DFT results

La2AgAl7 (P4mm, tetragonal), Zn substitutional on Al (Zn_Al) (site 4 of 5), sublattice concentration 1/28 | PET-MAD-S 1.6 (machine-learned potential) | substitution energy: -0.05 eV
FeCoNi4S8 (I-4m2, tetragonal), neutral S vacancy (V_S) (next to 1 Fe and 3 Ni), 28-atom host supercell | DFT (LDA) (remark: doubtful: the result may owe much to the strain of another method's geometry) | net spin moment of the cell: 2.515 μB | largest spin moment on one atom: 2.290 μB
AmP (Fm-3m, cubic), (110) face, 8.0 Å thick film | hybrid DFT (HSE06) | calculated band gap: 0.00 eV
NaScP2S6 (Fdd2, orthorhombic), I substitutional on S (I_S) (site 2 of 3), sublattice concentration 1/24 | r2SCAN+D3(BJ) | net spin moment of the cell: 1 μB | largest spin moment on one atom: 0.221 μB